When orthorhombic GaFeMn [Pnma, no. 62] is calculated with r2SCAN, the elastic stiffness C44 is 57.5 GPa, the elastic stiffness C55 is 44.0 GPa and the elastic stiffness C66 is 106 GPa.
We ran r2SCAN+rVV10 on C18H8N2 [P21/c] and found that its elastic stiffness C46 is 9.1 GPa.
We ran r2SCAN on monoclinic NpNaN$_{2}$ [C2/m, no. 12] and found that its elastic stiffness C11 is 262 GPa, its elastic stiffness C12 is 92.3 GPa, its elastic stiffness C13 is 28.9 GPa, its elastic stiffness C22 is 167 GPa, its elastic stiffness C23 is 26.4 GPa and its elastic stiffness C33 is 102 GPa.
We ran r2SCAN+rVV10 on anorpiment (arsenious sulfide) and found that its elastic stiffness C11 is 54.6 GPa, its elastic stiffness C12 is 20.7 GPa, its elastic stiffness C13 is 2.2 GPa, its elastic stiffness C22 is 30.0 GPa, its elastic stiffness C23 is 6.9 GPa and its elastic stiffness C33 is 28.1 GPa.
We ran r2SCAN on Cu2InSeS2 [Cc] and found that its elastic stiffness C44 is 18.7 GPa, its elastic stiffness C55 is 20.2 GPa, its elastic stiffness C66 is 28.6 GPa, its elastic stiffness C15 is 9.8 GPa, its elastic stiffness C25 is -9.6 GPa and its elastic stiffness C35 is -1.8 GPa.
When rhombohedral TlBiSe$_{2}$ (thallium bismuth diselenide) [R$\bar{3}$m, no. 166] is calculated with r2SCAN+rVV10, the elastic stiffness C11 is 79.8 GPa, the elastic stiffness C12 is 22.9 GPa, the elastic stiffness C13 is 32.0 GPa, the elastic stiffness C33 is 56.8 GPa, the elastic stiffness C44 is 31.0 GPa and the elastic stiffness C14 is 16.7 GPa.
When triclinic Mg$_{2}$Li$_{2}$Si$_{4}$O$_{11}$ [P$\bar{1}$, no. 2] is calculated with r2SCAN, the elastic stiffness C44 is 50.9 GPa, the elastic stiffness C55 is 64.6 GPa, the elastic stiffness C66 is 26.9 GPa, the elastic stiffness C14 is -18.1 GPa, the elastic stiffness C15 is 3.1 GPa and the elastic stiffness C16 is 9.5 GPa.
We ran r2SCAN on monoclinic VUNaO$_{6}$ [P2$_{1}$/c, no. 14] and found that its elastic stiffness C11 is 43.8 GPa, its elastic stiffness C12 is 23.2 GPa, its elastic stiffness C13 is 14.2 GPa, its elastic stiffness C22 is 141 GPa, its elastic stiffness C23 is 57.9 GPa and its elastic stiffness C33 is 131 GPa.
When monoclinic CuAg$_{2}$P$_{2}$O$_{7}$ [C2/c, no. 15] is calculated with r2SCAN, the elastic stiffness C46 is -3.5 GPa.
When EuRh2As2 [I4/mmm] is calculated with r2SCAN, the elastic stiffness C11 is 170 GPa, the elastic stiffness C12 is 74.5 GPa, the elastic stiffness C13 is 62.9 GPa, the elastic stiffness C33 is 84.4 GPa, the elastic stiffness C44 is 13.4 GPa and the elastic stiffness C66 is 83.2 GPa.
When Y2RhAu3Al4 [P-4m2] is calculated with r2SCAN, the elastic stiffness C11 is 158 GPa, the elastic stiffness C12 is 73.0 GPa, the elastic stiffness C13 is 104 GPa, the elastic stiffness C33 is 168 GPa, the elastic stiffness C44 is 53.8 GPa and the elastic stiffness C66 is 26.8 GPa.
When monoclinic TiSrBaS$_{4}$ [P2$_{1}$/m, no. 11] is calculated with r2SCAN+rVV10, the elastic stiffness C44 is 17.6 GPa, the elastic stiffness C55 is 27.3 GPa, the elastic stiffness C66 is 4.8 GPa, the elastic stiffness C15 is -17.0 GPa, the elastic stiffness C25 is -1.0 GPa and the elastic stiffness C35 is 7.3 GPa.
We ran r2SCAN on monoclinic CaAsP [Pm, no. 6] and found that its elastic stiffness C44 is 43.8 GPa, its elastic stiffness C55 is 27.3 GPa, its elastic stiffness C66 is 43.6 GPa, its elastic stiffness C15 is -7.9 GPa, its elastic stiffness C25 is 4.1 GPa and its elastic stiffness C35 is -4.4 GPa.
We ran r2SCAN+rVV10 on La3CTe [Pnma] and found that its elastic stiffness C11 is 73.5 GPa, its elastic stiffness C12 is 37.2 GPa, its elastic stiffness C13 is 39.0 GPa, its elastic stiffness C22 is 107 GPa, its elastic stiffness C23 is 32.0 GPa and its elastic stiffness C33 is 89.3 GPa.
When orthorhombic Hf$_{3}$Sc [Imm2, no. 44] is calculated with r2SCAN, the elastic stiffness C11 is 182 GPa, the elastic stiffness C12 is 56.6 GPa, the elastic stiffness C13 is 53.0 GPa, the elastic stiffness C22 is 175 GPa, the elastic stiffness C23 is 53.2 GPa and the elastic stiffness C33 is 182 GPa.
We ran r2SCAN on monoclinic Pd$_{5}$Sr$_{6}$O$_{15}$ [C2, no. 5] and found that its elastic stiffness C44 is 47.1 GPa, its elastic stiffness C55 is 58.3 GPa, its elastic stiffness C66 is 20.2 GPa, its elastic stiffness C15 is -25.6 GPa, its elastic stiffness C25 is -7.7 GPa and its elastic stiffness C35 is -1.3 GPa.